Simulation summary

## bare monoclinic HfO2(001), surface O atom (bonded to H and 2 Hf; donating an H bond to S; 0.1 Å above the adsorbate-free surface's top heavy atom) beside reacted H2S (split into SH (on Hf) and H (on O)), coverage 0.95 per nm²
r2SCAN ΔSCF on r2SCAN+rVV10 geometries results
remark: its lab check passed, but had no case like this; the surface is metastable, as it has a lower form; other products may be lower
O 1s core-electron binding energy (CEBE) from the adsorbate-free substrate's vacuum level on a scale anchored to one measured line: 537.40 eV
ΔBE(O 1s) vs. the substrate peak: 1.36 eV
initial-state contribution to the O 1s core-level shift relative to the substrate peak: 0.42 eV
final-state component of the O 1s CLS (referenced to the substrate line): 0.94 eV